{"formula": "MgCdCu2O4", "sg": "Pm", "case": "Pm order with 62% unlike pairs", "xc": "PBE+D3", "remark": "doubtful: it includes the strain energy of another functional's geometry", "ΔE relative to the Pm ordered structure (46% unlike pairs) [meV atom⁻¹]": -0.109}
{"formula": "Mg4SSeTe2", "sg": "Pm", "case": "Pm order with 62% unlike pairs", "xc": "PET-OMAD-S (machine-learned potential)", "ΔE relative to the Pm ordered structure (46% unlike pairs) [meV atom⁻¹]": -19.54}
{"formula": "In8P3As5", "sg": "Pm", "case": "Pm order with 54% unlike pairs", "xc": "r2SCAN meta-GGA", "ΔE relative to the Pm ordered structure (46% unlike pairs) [meV atom⁻¹]": -0.650}
{"formula": "Cd₈Se₃Te₅", "sg": "Pm, no. 6", "case": "Pm configuration, 33% heteroatomic pairs", "xc": "MACE-MPA-0 (machine-learned potential)", "ΔE relative to the Pm ordered structure (46% unlike pairs) [meV atom⁻¹]": 0.526}
{"formula": "Mg₃Zn₅O₈", "sg": "Pm, no. 6", "case": "Pm configuration, 54% heteroatomic pairs", "xc": "optB88-vdW", "ΔE relative to the Pm ordered structure (46% unlike pairs) [meV atom⁻¹]": -0.760}